## Cs$_9$(CN)$_2$I$_7$ (space group C2/m)
r²SCAN results
net spin moment: 0.00 Bohr magnetons per atom